First-principles data

With r2SCAN + T-matrix and Boltzmann transport, we obtain for Sc on C's site in 3C-SiC (space group F-43m) (charge +3, Sc relaxed off the site, like an interstitial beside a vacancy, no free-carrier scattering, 1e20 defects/cm³) (remark: this method missed its lab check on dopants that give free carriers; the defect's scattering is probably a little low; rough, as an atom is too loosely held to be harmonic) a mean phonon-defect scattering rate (2 THz) of 5.3 ns⁻¹, a mean phonon-defect scattering rate (3 THz) of 5.4 ns⁻¹, a mean phonon-defect scattering rate (4 THz) of 98 ns⁻¹, a mean phonon-defect scattering rate (6 THz) of 140 ns⁻¹, a mean phonon-defect scattering rate (8 THz) of 220 ns⁻¹ and a mean phonon-defect scattering rate (12 THz) of 160 ns⁻¹.
Calculations on C on Ga's site in α-Ga2O3 (space group R-3c) (charge +1, C relaxed off the site, no free-carrier scattering, 1e20 defects/cm³) with HSE06 (partly with r2SCAN force constants) + T-matrix and Boltzmann transport (remark: the same calculation in r2SCAN missed its lab check on dopants that give free carriers; the defect's scattering is probably a little low) yield a mean phonon-defect scattering rate (1.5 THz) of 6.7 ns⁻¹, a mean phonon-defect scattering rate (2 THz) of 21 ns⁻¹, a mean phonon-defect scattering rate (3 THz) of 100 ns⁻¹, a mean phonon-defect scattering rate (4 THz) of 140 ns⁻¹, a mean phonon-defect scattering rate (6 THz) of 150 ns⁻¹ and a mean phonon-defect scattering rate (8 THz) of 180 ns⁻¹.